Calculated properties

Task: estimate the RPBE result for Ni impurity at the Σ5 (310)[001] symmetric tilt grain boundary in face-centered cubic Al (Γ = 1/1.01 atoms/nm²) (remark: the same calculation in r2SCAN missed its lab check; may depend on the cell's size).
Answer: E_seg at the most favorable segregation site, relative to a substitutional site in bulk Al (negative if bound) -0.81 eV

Q: What does r²SCAN give for Ga at the coincidence interface of Al(111) with Ti-terminated TiN(111) (one solute atom per 0.90 nm², matched at 13:12 surface cells, rotated by 16.1°, TiN strained by -1.7% and -1.7%) (remark: not checked against measurements; an idealized interface, with no sites tried inside the TiN)?
A: The E_seg at the most favorable segregation site, relative to a substitutional site in bulk Al (negative if bound) is -0.31 eV.